Computed values

At the r2SCAN+rVV10, against HSE06's band edges level, P on S's site in SnGeS3 (P21/c) shows a distance of the deepest charge transition level from the closer band edge of 0.36 eV, a donor CTL below the CB minimum of 2.17 eV and a dopant's acceptor transition level relative to the VBM of 0.36 eV.
According to r2SCAN+rVV10, against HSE06's band edges, a H_{i} center in thorium chloride (I4_1/amd) has a distance of the deepest charge transition level from the closer band edge of 2.30 eV, a depth of the hydrogen interstitial donor level below the conduction band edge of 2.30 eV and an acceptor ionization energy of 3.02 eV.
According to r2SCAN+rVV10, against HSE06's band edges, a S_{Cl} center in RbSn2Cl5 (I4/mcm) has a distance of the deepest charge transition level from the closer band edge of 1.19 eV and a dopant's acceptor transition level relative to the VBM of 1.19 eV.
According to r2SCAN+rVV10, against HSE06's band edges, a H_{i} center in CuSe2Cl (P2_1/c) has a distance of the deepest charge transition level from the closer band edge of 0.53 eV, a donor CTL below the CB minimum of 0.53 eV and an acceptor level of interstitial hydrogen above the valence-band maximum of 1.02 eV.
At the r2SCAN+rVV10, against HSE06's band edges level, a H_{i} center in Cs2PdH4 (P4_2/mnm) shows a distance of the deepest charge transition level from the closer band edge of 2.00 eV, a depth of the hydrogen interstitial donor level below the conduction band edge of 2.00 eV and an acceptor ionization energy of 3.26 eV.
At the r2SCAN, against HSE06's band edges level, a H_{i} center in SrSnS3 (Pnma) shows a distance of the deepest charge transition level from the closer band edge of 0.07 eV, a donor CTL below the CB minimum of 0.07 eV and an acceptor level of interstitial hydrogen above the valence-band maximum of 1.60 eV.
According to r2SCAN, against HSE06's band edges, a N_{O} center in LiAg2PO4 (I-4) has a distance of the deepest charge transition level from the closer band edge of 0.78 eV, a donor CTL below the CB minimum of 2.06 eV and a depth of the impurity acceptor level above the top of the valence band of 2.01 eV.